Computed values

Crystal	Case	Functional	Remark	Result
HCHO(a) → CH2(a) + O(a) on NiAl(110)-Al/Ni	-	rev-vdW-DF2	this method missed its lab check	activation barrier from the adsorbed reactant 0.68 eV; energy of the transition state relative to the gas-phase reactant -0.53 eV
Mo(110) + 0.5 ML O (2×1, 3-fold hollow) + 21.5 F(ads) per nm²	reaction 1/2 F2(g) → F(surface), 1.12 nm² cell	rev-vdW-DF2//r2SCAN+rVV10	r2SCAN+rVV10 missed its lab check; a rebuilt layer, which a real surface needn't reach	mean reaction energy (from zero up to this coverage) -3.33 eV; mean reaction energy (from 14.3 per nm² up to this coverage) -3.32 eV
H-covered Si(001)-2×1 with unrebonded SB steps	reaction Si3H8(g) + H* → Si2H5* + SiH4(g) (exchange with a surface group; the molecule's Si atom gives one of its own H atoms to the leaving group, and takes the surface's) at a surface Si atom at a step's edge, 4.73 nm² cell	r2SCAN+rVV10	not checked against measurements	adsorption energy before reaction (negative if bound) -0.36 eV; reaction energy (from the separated reactants to the separated products) -0.20 eV; reaction energy (from the separated reactants to the adsorbed products, before desorption) -0.37 eV; desorption energy of the gaseous product 0.17 eV
amorphous In-Ga-Zn-O (In:Ga:Zn = 1:1:4)	O atom (bonded to 1 In, 1 Ga and 1 Zn; 3.02 Å from the defect) at interstitial H (charge -1; as H on metal; nearest metals Zn at 1.6 Å, Zn at 2.0 Å, Zn at 2.5 Å, Zn at 2.7 Å and Zn at 3.1 Å)	DFT-r2SCAN	such values missed their lab check; a learned potential made the glass; usually not the lowest form at this charge	quadrupole coupling C_Q of ¹⁷O 5.00 MHz; field-gradient asymmetry η 0.81
NH2NH* → NH2* + NH* on the N-terminated ε-TaN(10-11) surface	-	r2SCAN+rVV10//rev-vdW-DF2	the same calculation in rev-vdW-DF2 missed its lab check	activation barrier from the adsorbed reactant 0.36 eV
amorphous gallium zinc oxide with an atomic Ga:Zn ratio of 1:2	Ga atom (with a share of the trapped electrons; neighbours O at 1.91, 1.98, 2.05 and 2.27 Å; nearest metal Ga at 2.56 Å; 1.57 Å from the defect) at an O vacancy (charge 0; the missing O was bonded to 2 Ga and 1 Zn; nearest metals Ga at 1.6 Å, Ga at 1.6 Å, Zn at 2.9 Å, Zn at 3.4 Å and Zn at 3.4 Å)	DFT-r2SCAN	a learned potential made the glass; includes a lasting rearrangement of the glass	gain of s electrons in the atom's sphere (relative to the same atom without the defect) 0.07
tetragonal (P4mm) BaTiO3(001) sandwiched between short-circuited Pt(001) electrodes	16 cation planes thick, ending in TiO2 below and BaO above, fcc Pt strained to fit the film, abrupt single-domain model, polarized toward the top interface, reached by spontaneous reversal from the opposite polarity, planes counted from the interface that the polarization points away from	r2SCAN+rVV10	not checked against measurements	mean cation Bader charge in cation plane 1 2.19 e; mean cation Bader charge in cation plane 2 1.57 e; mean cation Bader charge in cation plane 3 2.28 e; mean cation Bader charge in cation plane 4 1.56 e; mean cation Bader charge in cation plane 5 2.28 e; mean cation Bader charge in cation plane 6 1.56 e
CH2C(CH2)NC(CH3)NCCH2 adsorbed on Ni-terminated δ-Ni2Si(100) (axes b < a < c)	-	RPBE//rev-vdW-DF2	the same calculation in rev-vdW-DF2 missed its lab check	formation energy (against CH4(g), NH3(g) and H2(g)) 10.62 eV